compound & space group & functional & bulk modulus B$_0$ [GPa] \\
\hline
tetragonal CaDy$_3$Mn$_4$Si$_4$ & P4mm, #99 & r²SCAN & 78 \\